- AlGa$_7$As$_8$ (F$\bar{4}$3m, no. 216), Zn$_{\mathrm{Ga}}$, an ordered alloy, on the 24g site with 4 As neighbours at a mean 2.46 Å: HSE06 + a hydrogenic model with r2SCAN's band mass (remark: spin-orbit coupling matters here, and is left out; not checked against measurements) transition level above valence band (0/-1) 0.04 eV, transition level below conduction band (0/-1) 1.45 eV
- HfZrO4 (Pc), Al on Zr's site next to Ti on Hf's site, polar orthorhombic phase, Hf and Zr in alternate (001) planes, charge -2, spin 1/2, about C1 symmetry, nucleus: O with 1 Ti at 2.11 Å, 2 Zr at 2.15 to 2.31 Å and 1 Hf at 2.18 Å, 2.11 Å from the atom with the most spin: DD-PBE0 on HSE06 geometries isotropic ¹⁷O hyperfine coupling a 2.59 MHz, axial ¹⁷O hyperfine coupling b (A∥ = a + 2b) -1.91 MHz, quadrupole coupling eQVzz/h of ¹⁷O -1.05 MHz, net spin on the atom (in its Voronoi cell) 0.016 electrons
- a-InGaO (In:Ga = 2:1), O atom (bonded to 3 In; 3.72 Å from the defect) at an O vacancy holding one H (charge +1; as H on metal; the missing O was bonded to 3 In and 1 Ga; nearest metals In at 2.2 Å, In at 2.2 Å, In at 2.2 Å, Ga at 2.3 Å and Ga at 4.0 Å): DFT-r2SCAN (remark: not checked against measurements; a learned potential made the glass; without the cell's charged background, about 0.2 eV higher per unit of positive charge; with the core hole its sign may differ) initial-state O 1s binding-energy shift (relative to its element's mean in the defect-free film) -0.69 eV, initial-state O 1s binding-energy shift (relative to the same atom without the defect) 0.05 eV
- IrF$_6$* → IrF$_5$* + F* elementary reaction on Si-terminated IrSi ((011) facet, axes b < a < c) with an Cl precoverage of 7.6 per nm², 1.57 nm² cell: optB88-vdW//rev-vdW-DF2 (remark: the same calculation in rev-vdW-DF2 missed its lab check on clean surfaces' barriers; the barrier may be too high, as the path starts above the reactants' lowest state; the layer rearranges into a higher form than its reference, and a lower one may exist; any barrier to entering the layer is left out; the saddle is mainly another motion than the bond's breaking) energy of the transition state relative to the gas-phase reactant -2.30 eV
- aqueous [Ru(C2HO4)(H2O)5]⁺, octahedral, singlet, ligand bound by 1 carboxyl O, protonated at carboxyl O; ligand, in any protonation state: oxalate: B3LYP-D4/C-PCM with 12 explicit outer waters mean bond length from Ru to the ligand's carboxyl O 2.058 Å, mean bond length from Ru to water 2.149 Å, number of hydrogen bonds donated to the outer waters 9, number of hydrogen bonds accepted from the outer waters 7
- aluminum (111) (clean starting surface, added oxygen coverage 10.9 nm⁻²), recoil ejection of O from the surface, kick along the outward normal to the O atom, which has 3 O-Al bonds to the surface and lies 0.02 Å below the highest atom, 0.83 nm² cell at 0 K: DFT-r2SCAN (remark: this method missed its lab check on differences between elements' cohesive energies) frozen-atom removal energy (to take neutral O far away with every atom frozen) 8.45 eV
- layered La-doped Pca2₁ HfO$_2$, La on 6.25% of cation sites filling adjacent cation planes ⊥ b in turn, with compensating vacancies on 1.56% of O sites, stress-free, Hf30La2O63 cell, single domain, axis 1 the long one and 3 along the polarization as counted from fluorite: DFT-PBEsol (remark: not checked against measurements) elastic constant C44 86 GPa, elastic constant C55 78 GPa, elastic constant C66 114 GPa
- a-GaZnO (Ga:Zn = 1:5), Ga atom (bonded to 4 O; 3.97 Å from the defect) at an O vacancy holding one H (charge +1; as H on metal; the missing O was bonded to 1 Ga and 3 Zn; nearest metals Ga at 1.8 Å, Zn at 2.0 Å, Zn at 2.5 Å, Zn at 2.7 Å and Ga at 3.2 Å): DFT-r2SCAN (remark: such values missed their lab check; a learned potential made the glass) quadrupole coupling C_Q of ⁷¹Ga -15.6 MHz, field-gradient asymmetry η 0.24
- bare m-HfO$_2$($\bar{1}$11), reaction AlMe2Cl → AlMeCl* + Me* (dissociative adsorption), 1.31 nm² cell: r2SCAN+rVV10 (remark: other bonds change too) zero-point correction to the activation barrier (from the adsorbed state) -0.04 eV, zero-point correction to the transition-state energy (relative to the separated reactants) 0.03 eV, zero-point correction to the reaction energy (from the separated reactants to the product) 0.05 eV
- pristine Ge(100) in the p(2×2) asymmetric-dimer structure, band of the skeletal bend at N bonded to two C and Ge (mixed with the Ge-N stretch of N bonded to two C and Ge; skeletal bend at Ge bonded to three Ge and N; one mode per cell) at the reacting site after the step Hf(NMe2)4 → Hf(NMe2)3* + NMe2*, 1.3 nm² cell: rev-vdW-DF2 (remark: not checked against measurements; the product may have lower forms) infrared intensity (per cell, field normal to the surface) 1.6 km/mol
- reaction of H$_2$SO$_4$ with Ga(OH)$_2$(H$_2$O)–NHGa(OH)$_2$(H$_2$O) (model compound for GaN) that cleaves the Ga–N linkage in aqueous solution, 3 further explicit waters, etchant at 1 mol/L, its parts already together, a path on which the metal first binds the new group: r2SCAN-D4/SMD//B3LYP-D4 (remark: this method missed its lab check; includes the metal's uptake of water; the metal may hold too few waters; forms with a further bridge, which can be much lower, were left out) Gibbs energy of the reactant complex relative to the separated reactants (25 °C) -60.9 kJ/mol, Gibbs energy of the first transition state relative to the separated reactants (Ga-O forms, 25 °C) -38.6 kJ/mol, Gibbs energy of the intermediate relative to the separated reactants (with the bond whole and a new group other than water on the metal, 25 °C) -82.6 kJ/mol, Gibbs energy of the product complex relative to the separated reactants (25 °C) -94.0 kJ/mol
- HfO$_2$ in the tetragonal P42/nmc structure with Sc replacing 3.12% of the cations and H replacing 1.56% of the anions, stress-free, one quasi-random Hf31ScO63H cell: r2SCAN+rVV10 mean bond length of H 2.092 Å